{"compound": "Cu6PNbS8", "space_group": "No. 115", "method": "HSE06", "density [g/cm³]": 3.487, "mean distance to the nearest neighbour [Å]": 2.239, "lattice constant a [Å]": 8.045, "lattice constant c [Å]": 5.604, "mean distance from the Cu site to its first shell of neighbours [Å]": 2.497}